Q: What does PBEsol give for ilmenite cadmium metastannate?
A: The relative energy E_rel (reference: R32 structure) is -41.57 meV atom⁻¹.

Task: estimate the PBE result for SnO2 (space group P6222).
Answer: relative energy E_rel (reference: R32 structure) 20.89 meV atom⁻¹

Q: What does MACE-MPA-0 (machine-learned potential) give for rhombohedral YAlO3 (yttrium orthoaluminate) (space group R-3c, #167)?
A: The relative energy E_rel (reference: R32 structure) is -191.9 meV atom⁻¹.

Task: estimate the SCAN result for rhombohedral TiAlO3 (space group R-3, #148) (remark: doubtful: it includes the strain energy of another functional's geometry).
Answer: relative energy E_rel (reference: R32 structure) -27.93 meV atom⁻¹

Task: estimate the PBE result for orthorhombic ZnSnO3 (zinc metastannate) (space group Pnma, #62).
Answer: relative energy E_rel (reference: R32 structure) 22.93 meV atom⁻¹

Task: estimate the PET-OMAD-S+D3(BJ) (machine-learned potential) result for cubic Ag3SI (silver sulfide iodide) (space group Pm-3m, #221).
Answer: relative energy E_rel (reference: R32 structure) 47.50 meV atom⁻¹